Calculated properties

According to binary-encounter-Bethe (BEB) theory on G0W0 levels//ωB97X-D3(BJ), gaseous InMe3(CO) (name: carbonyltrimethylindium) (remark: not checked against measurements) has a peak position of the electron-impact ionization cross section of 75 eV.
At the HISS level, Os incorporated on the Sn sublattice (OsSn) in tetragonal rutile SnO₂ (M_tot = 1 μ_B at q = +3, M_tot = 0 μ_B at q = +2) (remark: such values missed their lab check) shows a PL FWHM (0 K, electron capture, initial charge +3) of 0.48 eV.
According to HSE06+D3(BJ), an O dangling bond (backed by two Al) near the interface of amorphous Al₂O₃ on monolayer MoS₂ (1.7 Å into the a-Al₂O₃ from interface 1) (remark: one site in one model; the glass itself may hold the carrier; this method missed its lab check) has a configuration-coordinate difference ΔQ between the 0 and -1 charge states of 4.9 amu^½ Å.
According to r2SCAN with HSE06 band edges, Fe on Dy's site in Dy2O3 (Ia-3) (on the 8a site with 6 O neighbours at a mean 2.28 Å) (remark: such peaks were too low in GaN; this method missed its lab check on levels) has an emission maximum assuming radiative hole capture by a center of charge -1 of 2.46 eV.
According to HSE06, Ir on Al's site in wurtzite AlN (P63mc) (net spin 3 μB at charge -1 and 2 μB at charge -2) has a configuration-coordinate difference ΔQ between the q = -1 and q = -2 equilibrium geometries of 5.06 amu^½ Å and a largest single-atom relaxation between charge states -1 and -2 of 0.34 Å.
At the RPBE//rev-vdW-DF2 level, the reaction NH2* + O* → NH* + OH* on Hf/N-terminated HfN(100) (remark: not checked against measurements) shows a reaction energy with each species adsorbed separately of 0.35 eV.
According to r2SCAN + harmonic transition-state theory, migration of the I interstitial in Os-Al compound OsAl (No. 221) (I_Al at rest (Al ejected), p(I2) = 1 bar, infinite dilution, compound formation suppressed) (remark: not checked against measurements; the lowest interstitial has a host atom off its site, which may take a high barrier to reach; the small cell strains the interstitial, raising its energy; the small cell strains the saddle, raising its energy; one saddle of the network is mostly a move of host atoms, with an assumed prefactor; reaching this path from the most stable site may cost more) has a common logarithm of the permeability coefficient in atoms per metre per second at 100 °C of -140.2, a common logarithm of the permeability coefficient in atoms per metre per second at 400 °C of -70.2 and a common logarithm of the permeability coefficient in atoms per metre per second at 800 °C of -37.7.
According to r2SCAN+rVV10//rev-vdW-DF2, SiH₃Cl* dissociation into SiH₂Cl* and H* on the Si-terminated (112) surface of tetragonal WSi₂ with 8.0 preadsorbed Cl atoms per nm² (cell cross-section 1.24 nm^2) (remark: the same calculation in rev-vdW-DF2 missed its lab check on clean surfaces' barriers; the layer has a lower arrangement that the search missed; the surface itself rearranges; the layer rearranges into a higher form than its reference, and a lower one may exist; may include a further rebuilding of the surface) has an energy of the activated complex relative to the reactant in the gas phase of 1.20 eV.
At the DD-r2SCAN level, Ti on Si's site in Si2N2O (Cmc21) (net spin 2 μB at charge -2 and 1 μB at charge -3, in a metastable form at charge -2) (remark: one charge is never the lowest (negative U); such values missed their lab check) shows a PL FWHM (0 K, electron capture, initial charge -2) of 0.72 eV and an emission FWHM at 0 K for hole capture in charge state -3 of 0.66 eV.
According to r2SCAN, oxygen vacancy near the Al₂O₃/Si(001) interface (6.7 Å into the amorphous Al2O3 from interface 1, the upper (001) face of Si against Al2O3, total charge +1, reaction: H in the O vacancy → the vacancy + H on a nearby anion) (remark: one path at one site in one model; only H's modes are counted; not checked against measurements) has a ΔZPE of the forward barrier for H of -0.090 eV, a zero-point vibrational energy (ZPVE) correction to the forward barrier height, deuterium case of -0.064 eV, a ΔZPE‡_rev (H) of -0.142 eV, a zero-point shift of the backward barrier, ²H of -0.101 eV, a zero-point vibrational energy (ZPVE) correction to the energy of reaction, with H of 0.053 eV and a reaction ZPE change, products minus reactants, with D of 0.037 eV.
According to rev-vdW-DF2, the band of the umbrella of CH3 bonded to two Al (one mode per cell) at the reacting site after the step O-SiMe3* + Al2Me6 → O-Al2Me5* + SiMe4 (earlier: SiMe3(NMe2) binds at O-H and loses NMe2 as HNMe2) on α-cristobalite SiO₂(101) with a single-silanol density of 4.9 nm⁻² (supercell cross-section 1.6 nm²) (remark: such values missed their lab check in r2SCAN+rVV10; the product may have lower forms) has an ω_harm of 928 cm^-1.
According to ωB97M-V/C-PCM//B3LYP-D4, the aqueous cleavage of the Si-N bond of SiF3-NHSiH3 (a cluster model of silicon nitride) by HF2⁻ (4 further explicit waters, etchant at 1 mol/L, associative path) (remark: this method missed its lab check; in ωB97M-V/SMD it lies below a neighboring minimum, so is no barrier from that side) has a G_rel of the Si–F bond-forming, H-transfer transition state TS1 (25 °C, zero at separated reactants) of 28.0 kJ/mol, a ΔG of TS2 vs. separated reactants (H transfer, 25 °C) of 2.1 kJ/mol and a Gibbs energy ΔG of transition state 3 (silicon–oxygen bond formation) at 25 °C with respect to the reactants at infinite separation of -5.7 kJ/mol.
At the ωB97M-V/SMD//B3LYP-D4 with no outer waters level, Pt(OH)₄(H₂O)₂ + C₂H₂O₄ = Pt(C₂O₄)(OH)₂(H₂O)₂ + 2 H₂O (aqueous) (ligand, in any protonation state: oxalate) (remark: not checked against measurements, and ωB97M-V/SMD's mean absolute error on binding constants is 9.3 log units) shows a base-10 logarithm of the equilibrium constant at 25 °C of 13.2 and a ΔrG° at 25 °C of -75.1 kJ/mol.
At the level of a mean-field microkinetic model on optB88-vdW//rev-vdW-DF2 (worse than guessing on published processes), thermal ALD of TiSi2 on Si/Ti-terminated C54-TiSi2(131) (axes a < b < c) from Ti(CH3)2Cp2, then SiHCl3, then H2 (doses: 10 Pa for 2 s then 100 Pa for 10 s then 100 Pa for 10 s, with 5 s purges) (remark: this model missed its lab check; the model has no sink for the precursor's carbon, so any that stays limits growth; some by-products' volatility is assumed; etching, with solid TiC favoured; that may be false, as this functional puts deposition too far uphill; etching may be this functional's error) shows a net growth per cycle (GPC) of Si at 300 °C of -0.37 atoms/nm² and a net growth per cycle (GPC) of Ti at 300 °C of -0.18 atoms/nm².
According to HSE06 on r2SCAN+rVV10 geometries, wurtzite AlN doped with Si (6.25% of cation sites), charge-compensated by cation vacancies (2.08% of cation sites) ((0001)-oriented film at -3% biaxial strain, single Al₄₄Si₃N₄₈ special quasirandom structure, lowest unconstrained polarization-switching path found for 48 formula units) has a calculated band gap (at the transition state) of 4.3 eV.
At the r2SCAN on HSE06 geometries level, the Ti-H pair (Ti_Mg–Hᵢ) in magnesium oxide (MgO) (No. 225) (charge 0, spin 1/2, about Cs symmetry, nucleus: H with 1 Ti at 1.62 Å and 3 Mg at 1.84 to 1.88 Å, part of the defect, 1.62 Å from the atom with the most spin) shows an isotropic ¹H HFCC a_iso of -66.7 MHz, a ¹H dipolar hyperfine coupling T (A∥ = a_iso + 2T) of 14.8 MHz and an integrated spin magnetization in the atom's Voronoi volume of 0.006 electrons.